Simulation summary

compound  space group  functional  enthalpy of formation [eV/atom]
monoclinic Cu3AgP8  No. 4  PBEsol  -0.1